Task: estimate the vdW-DF-cx result for SbTe4 (P4/mcc).
Answer: volume 31.7 Å³ per atom

Task: estimate the PET-MAD-S 1.6 (machine-learned potential) result for ZrWMo2N4 (P2/m) (-1% biaxial strain in the (010) plane).
Answer: volume 10.4 Å³ per atom